Simulation summary

CoAl (P213), Si substituting for Al, 25% Si
functional: GGA-PBEsol
lattice constant a: 4.503 Å
mean distance from the doped site to its 13 nearest neighbours: 2.580 Å
change in volume per atom: -2.758 %

YScO₃ (P2₁/m), (0 1 0) facet, 5.6 Å film
functional: r²SCAN
ionization potential: 4.69 eV